Computed values

corundum (alumina), substitutional As on the Al site (AsAl), charge -1, spin 1/2, about C3 symmetry, nucleus: Al with 6 O at 1.89 to 1.95 Å, 3.11 Å from the atom with the most spin by DD-PBE0 on HSE06 geometries -> ²⁷Al quadrupolar coupling constant 1.91 MHz, Voronoi spin population of the atom -0.001 electrons
wurtzite aluminum nitride, Al interstitial (Al_i), charge +2, spin 1/2, about C3v symmetry, nucleus: Al with 4 N at 1.83 to 2.21 Å and 1 Al at 2.41 Å, 2.41 Å from the atom with the most spin, mean of 3 alike by PBEsol on HSE06 geometries (remark: this charge is never the stable one) -> ²⁷Al quadrupolar coupling constant 17.6 MHz, Voronoi spin population of the atom 0.044 electrons